{"compound": "TiSiO₄ (titanium orthosilicate)", "space_group": "C2, #5", "system": "bismuth substitutional on titanium, 1 in 6", "method": "PBEsol+U", "total magnetic moment per cell [μ_B]": 1, "maximum local spin moment [μ_B]": 0.275}
{"compound": "Au₂Pd(001) surface", "space_group": "I4/mmm, #139", "system": "12.1 Å film", "method": "SevenNet-0 (machine-learned potential)", "surface formation energy [J/m²]": 0.91}